{"formula": "ZrO2", "sg": "Pnma", "case": "(010) surface, 6.8 Å film", "xc": "PBEsol", "mean NN distance [Å]": 2.019, "film thickness measured between the outermost atomic centers [Å]": 5.275, "min. internuclear distance [Å]": 1.968}
{"formula": "molybdenum", "case": "(111) face, 7.2 Å slab", "xc": "PBEsol", "near-Fermi-level density of states (DOS, window half-width ≈ 0.2 eV) [states/eV per atom]": 0.942}
{"formula": "tungsten mononitride", "sg": "P6_3/mmc, No. 194", "case": "Nb incorporated on the W sublattice (site 2 of 2), 1 in every 16 substituted", "xc": "r2SCAN", "near-Fermi-level density of states (DOS, window half-width ≈ 0.4 eV) [states/eV per atom]": 0.307}
{"formula": "Ni2Fe5", "sg": "C2/m, No. 12", "case": "(100) face, 8.2 Å slab", "xc": "PBEsol", "near-Fermi-level density of states (DOS, window half-width ≈ 0.2 eV) [states/eV per atom]": 1.129, "electron spin polarization in an energy window around EF [%]": -44.89, "highest spin magnetic moment among all atomic sites [μ_B]": 2.609}